First-principles data

compound	case	theory	remark	solute binding energy relative to a substitutional site in bulk W, negative if bound [eV]
fluorine at the Σ13 (510)[001] symmetric tilt boundary of body-centered cubic W	substituting for W 0.8 Å from the boundary plane, one solute atom per 0.77 nm²	r²SCAN	this method missed its lab check; the solute relaxes over 1 Å off that site	-3.56